DFT results

Hg2BrCl (Pnma) by r2SCAN → average volume per atom 30 Å^3/atom